Calculated properties

With r²SCAN+rVV10, we obtain for Na3YPu2Se6 (space group C2/m) a magnetic moment per atom of 0.83 μ_B/atom.